At the PBEsol on HSE06 geometries level, the zinc–zirconium complex (Zn_In–Zr_In) in c-In2O3 (charge +1, spin 1/2, on the In site with 6 O at a mean 2.19 Å and the In site with 6 O at a mean 2.19 Å, about C1 symmetry, nucleus: In with 6 O at 2.12 to 2.26 Å, 2.26 Å from the atom with the most spin) shows an e²Qq/h of ¹¹⁵In of 141 MHz and a Voronoi atomic spin population ρ of -0.005 electrons.